Computed values

crystal, symmetry, case, functional, remark, result
SrMgAg5, I-4m2, +0.5% biaxial strain in the (001) plane, PBEsol, -, density of electronic states g(E) within roughly 0.2 eV on either side of the Fermi level 0.391 states/eV per atom; strain energy E_s 0.410 meV/atom; mean in-plane normal stress in the tension-positive convention 0.675 GPa
Ta7W, R-3m, -, PBEsol, -, density of electronic states g(E) within roughly 0.2 eV on either side of the Fermi level 1.131 states/eV per atom
1T-SiTe2, P-3m1, -, r2SCAN+rVV10, -, density of electronic states g(E) within roughly 0.2 eV on either side of the Fermi level 0.401 states/eV per atom; mean Fermi speed 5.232 10⁵ m/s
MnFe4Co4Ni, P4mm, +3% uniaxial strain along [110], PBEsol, -, density of electronic states g(E) within roughly 0.2 eV on either side of the Fermi level 1.323 states/eV per atom; spin polarization near the Fermi level -5.75 %; largest atomic spin magnetic moment 2.350 μB; strain energy E_s 3.749 meV/atom; tension-positive uniaxial stress 3.826 GPa
KPbTa2O6, Fm-3m, -2% uniaxial strain along [110], WC, -, density of electronic states g(E) within roughly 0.2 eV on either side of the Fermi level 0.238 states/eV per atom
Zr4SnC2Se, P-6m2, -0.75% biaxial strain in the (0001) plane, HSE03, -, density of electronic states g(E) within roughly 0.2 eV on either side of the Fermi level 0.330 states/eV per atom
B2 VRu, -, -, HSE06, -, density of electronic states g(E) within roughly 0.2 eV on either side of the Fermi level 1.192 states/eV per atom; mean Fermi speed 3.981 10⁵ m/s
Ta2Co, I4/mcm, -, PBEsol, -, density of electronic states g(E) within roughly 0.2 eV on either side of the Fermi level 0.830 states/eV per atom; VRH shear modulus G 84.80 GPa; Hill-averaged Young's modulus 227.6 GPa; c11 369.9 GPa; c12 194.6 GPa; c13 158.7 GPa
NiS2, Pnnm, -, mBEEF, -, density of electronic states g(E) within roughly 0.2 eV on either side of the Fermi level 0.786 states/eV per atom
W3Si4, I4/mmm, -, r2SCAN+SOC, -, density of electronic states g(E) within roughly 0.2 eV on either side of the Fermi level 0.169 states/eV per atom
RuPt6Ni, P4/mmm, on the lattice of RuIr6Ni, HSE12s, -, density of electronic states g(E) within roughly 0.2 eV on either side of the Fermi level 0.453 states/eV per atom; spin polarization near the Fermi level -1.84 %
Hf3RuRh2, P4/mmm, -, optB86b-vdW, -, density of electronic states g(E) within roughly 0.2 eV on either side of the Fermi level 0.757 states/eV per atom
LiYbCd, P-6m2, -1.5% uniaxial strain along [11-20], r2SCAN, -, density of electronic states g(E) within roughly 0.2 eV on either side of the Fermi level 0.674 states/eV per atom; strain energy E_s 0.789 meV/atom; tension-positive uniaxial stress -0.536 GPa
PtTe, P63/mmc, -, LDA, -, density of electronic states g(E) within roughly 0.2 eV on either side of the Fermi level 0.558 states/eV per atom; mean Fermi speed 6.578 10⁵ m/s
Sr2CoAuIn4, Amm2, -, vdW-DF3-opt1, -, density of electronic states g(E) within roughly 0.2 eV on either side of the Fermi level 0.625 states/eV per atom
Ca4Pd2Au, R-3m, -, PBEsol, -, density of electronic states g(E) within roughly 0.2 eV on either side of the Fermi level 0.436 states/eV per atom
Pt2Cu2Zn, R-3m, -, r2SCAN, -, density of electronic states g(E) within roughly 0.2 eV on either side of the Fermi level 0.409 states/eV per atom
Ti2CoNiSi4, Pm, -, HSE06, -, density of electronic states g(E) within roughly 0.2 eV on either side of the Fermi level 0.281 states/eV per atom
FeTi2BiO6, I4mm, on the lattice of ScTi2BiO6, PBEsol, -, density of electronic states g(E) within roughly 0.2 eV on either side of the Fermi level 0.579 states/eV per atom; spin polarization near the Fermi level -38.62 %; largest atomic spin magnetic moment 3.380 μB
MoZrNbN2, R3m, on the lattice of HfZrNbN2, r2SCAN, -, density of electronic states g(E) within roughly 0.2 eV on either side of the Fermi level 0.442 states/eV per atom
Ta2WB6, R-3m, +1% uniaxial strain along [11-20], vdW-DF-C09, -, density of electronic states g(E) within roughly 0.2 eV on either side of the Fermi level 0.372 states/eV per atom
Al4NbGa3, I4/mmm, -, MS1, -, density of electronic states g(E) within roughly 0.2 eV on either side of the Fermi level 0.353 states/eV per atom
TaP, Cmcm, +1% biaxial strain in the (001) plane, PBEsol, -, density of electronic states g(E) within roughly 0.2 eV on either side of the Fermi level 0.492 states/eV per atom; mean Fermi speed 4.656 10⁵ m/s; strain energy E_s 4.009 meV/atom; mean in-plane normal stress in the tension-positive convention 4.201 GPa
FeGa, Pm-3m, -, PBEsol, -, density of electronic states g(E) within roughly 0.2 eV on either side of the Fermi level 1.147 states/eV per atom; mean Fermi speed 2.778 10⁵ m/s; spin polarization near the Fermi level -73.73 %; VRH shear modulus G 91.81 GPa; Hill-averaged Young's modulus 238.9 GPa; c11 267.1 GPa
VAg2, Immm, -, HISS, not the ground state; doubtful, density of electronic states g(E) within roughly 0.2 eV on either side of the Fermi level 0.515 states/eV per atom; mean Fermi speed 4.388 10⁵ m/s
Rh3IrAl4, P4/mmm, at 10 GPa, HSE06, -, density of electronic states g(E) within roughly 0.2 eV on either side of the Fermi level 0.149 states/eV per atom
CrRuIr2, P4/mmm, -, SCAN, doubtful, density of electronic states g(E) within roughly 0.2 eV on either side of the Fermi level 0.722 states/eV per atom; mean Fermi speed 5.497 10⁵ m/s; spin polarization near the Fermi level 15.41 %; largest atomic spin magnetic moment 2.155 μB
TlTe2, C2/m, -, PBEsol, -, density of electronic states g(E) within roughly 0.2 eV on either side of the Fermi level 0.167 states/eV per atom
MnFe4Al3, P4/mmm, "+2% uniaxial strain along [001], other dimensions held", HSE06, -, density of electronic states g(E) within roughly 0.2 eV on either side of the Fermi level 0.300 states/eV per atom; spin polarization near the Fermi level -34.81 %; largest atomic spin magnetic moment 4.021 μB; strain energy E_s 87.67 meV/atom; tension-positive uniaxial stress -2.604 GPa
In3AlSn4, Cmmm, -, PBEsol, "doubtful: the k-mesh, or the interpolation on it, may be too coarse", density of electronic states g(E) within roughly 0.2 eV on either side of the Fermi level 0.511 states/eV per atom
Eu2PBr, R-3m, -1% uniaxial strain along [11-20], r2SCAN, "doubtful: the average over energy may be far from the value at the Fermi level itself, and can even change the other way", density of electronic states g(E) within roughly 0.2 eV on either side of the Fermi level 1.768 states/eV per atom
Hf6GeSi, Pm-3, -, LDA, -, density of electronic states g(E) within roughly 0.2 eV on either side of the Fermi level 1.119 states/eV per atom